Computed values

Crystal	Symmetry	System	Theory	Calculated E_g [eV]	measured
SrCaHf₂O₆	P4/mmm, #123	-	PBE	3.71	-
CdMnSe₂	R3̄m, #166	+1.5% uniaxial strain along [0001]	PBE	0.00	-
ordered Si₀.₅Ge₀.₅	Pmma, #51	+3% biaxial strain in the (010) plane, other dimensions held	HSEsol	0.48	Si0.5Ge0.5 (alloy, amorphous): optical gap 1.43 eV (film, hydrogenated a-Si,Ge:H, about 50 at.% Ge, magnetron sputtered, Tauc plot)
HfSi4C5	R3m	-	GFN1-xTB (tight binding)	1.40	-
GeBiSbS₄	R3m, #160	-1% biaxial strain in the (0001) plane	revTPSS	0.20	-
ordered AlSb₀.₇₅P₀.₂₅	P4̄3m, #215	-	WC	0.85	-
Ga2NP	P3m1	+2% biaxial strain in the (0001) plane	PBE	0.00	-
MgZr2O5	Cmcm	at 5 GPa	BLYP	4.38	-